{"formula": "EuAuSb", "sg": "P6_3/mmc", "xc": "GGA-PBE", "density ρ [g/cc]": 9.60, "E_compound − E_competing phases [meV/atom]": -61, "atomisation energy per atom [eV atom⁻¹]": 3.44, "density of states at the Fermi level [per eV per atom]": 0.22}
{"formula": "LaRuSn", "sg": "C2/m", "xc": "r2SCAN meta-GGA", "density ρ [g/cc]": 8.22, "E_compound − E_competing phases [meV/atom]": -14, "atomisation energy per atom [eV atom⁻¹]": 5.12, "density of states at the Fermi level [per eV per atom]": 0.39}
{"formula": "NbFe4Al5", "sg": "C2/m", "xc": "GGA-PBEsol", "density ρ [g/cc]": 5.97, "density of states at the Fermi level [per eV per atom]": 0.13}
{"formula": "WMoCl6", "sg": "R32", "xc": "r2SCAN+U+rVV10", "density ρ [g/cc]": 4.18, "E_compound − E_competing phases [meV/atom]": 41}
{"formula": "CeMgAl4C4", "sg": "P-3m1", "xc": "r2SCAN meta-GGA", "density ρ [g/cc]": 4.33, "E_compound − E_competing phases [meV/atom]": 7, "atomisation energy per atom [eV atom⁻¹]": 5.34, "density of states at the Fermi level [per eV per atom]": 0.20}
{"formula": "MnTiO3", "sg": "R3c", "experiment": "density 4.68 g/cm³ (LiNbO3 structure (MnTiO3-II))", "xc": "r2SCAN+U", "density ρ [g/cc]": 4.65, "E_compound − E_competing phases [meV/atom]": 37}
{"formula": "UIrPN", "sg": "P4/nmm", "xc": "r2SCAN meta-GGA", "density ρ [g/cc]": 12.69, "E_compound − E_competing phases [meV/atom]": 266, "atomisation energy per atom [eV atom⁻¹]": 6.21, "density of states at the Fermi level [per eV per atom]": 0.69}
{"formula": "Ba2Sn", "sg": "Fm-3m", "xc": "r2SCAN+rVV10", "density ρ [g/cc]": 4.46, "E_compound − E_competing phases [meV/atom]": 65, "atomisation energy per atom [eV atom⁻¹]": 3.36}
{"formula": "LiCaAuGe", "sg": "F-43m", "xc": "r2SCAN meta-GGA", "density ρ [g/cc]": 6.60, "atomisation energy per atom [eV atom⁻¹]": 3.19, "density of states at the Fermi level [per eV per atom]": 0.46}
{"formula": "BaLa2Th2O8", "sg": "R-3m", "xc": "r2SCAN meta-GGA", "density ρ [g/cc]": 7.85, "E_compound − E_competing phases [meV/atom]": 11, "atomisation energy per atom [eV atom⁻¹]": 7.20}
{"formula": "MnSc2CrO6", "sg": "P21/c", "xc": "r2SCAN meta-GGA", "density ρ [g/cc]": 4.75, "E_compound − E_competing phases [meV/atom]": 41, "atomisation energy per atom [eV atom⁻¹]": 6.21}
{"formula": "Zn2VN3", "sg": "Cmc21", "xc": "r2SCAN+rVV10", "density ρ [g/cc]": 5.45, "E_compound − E_competing phases [meV/atom]": -113, "atomisation energy per atom [eV atom⁻¹]": 4.42}